## sodium cadmium iridium hydride NaCdIrH<sub>6</sub> in F-43m, no. 216
hybrid DFT (HSE06) results
theoretical band gap: 4.61 eV